## Al(C2H5)2Cl adsorbed on the Al-terminated Ni2Al3(10-11) surface
detailed balance with unit sticking on RPBE//rev-vdW-DF2 results
remark: the same calculation in rev-vdW-DF2 missed its lab check on binding energies
log10(k_d/s⁻¹) for desorption at 200 °C: 8.3
log10(k_d/s⁻¹) for desorption at 300 °C: 9.8
log10(k_d/s⁻¹) for desorption at 400 °C: 10.9

## low-cristobalite SiO2(101) functionalized with 2.4 Me3SiO and 2.4 OH per square nanometre, one impact of a neutral 50 eV Ar atom, incident along the normal, on a line that passes 1.79 Å from H 0.4 Å above the top and 1.19 Å from H 0.1 Å below the top, slab at 0 K, depths below the host's highest atom, negative above it
r2SCAN molecular dynamics results
remark: one trajectory, not a mean
E_kin of the projectile at 26.5 fs: 44.42 eV
E_kin of the projectile at 30.9 fs: 43.90 eV
E_kin of the projectile at 43.6 fs: 14.28 eV
E_kin of the projectile at 50.5 fs: 4.53 eV
E_kin of the projectile at 138.5 fs: 0.53 eV
E_kin of the projectile at 260.4 fs: 0.14 eV